- a-HfO2 (6.7 OH/nm²) after the reaction O-H* + Mo(NMe2)4 → O-Mo(NMe2)3* + HNMe2, reaction Mo(NMe2)3* + H2 → MoH(NMe2)2* + HNMe2, cell footprint 1.19 nm², gas pressure set to 10 Pa: transition-state theory on optB88-vdW//r2SCAN+rVV10 (remark: not checked against measurements; one patch of a glass that a learned potential made; the precursor's own reaction is doubtful) log10 of net reaction events per site per second at 150 °C, disregarding competing reactions -5.9, log10 of net reaction events per site per second at 250 °C, disregarding competing reactions -4.3, log10 of net reaction events per site per second at 350 °C, disregarding competing reactions -3.2, log10 of net reaction events per site per second at 450 °C, disregarding competing reactions -2.3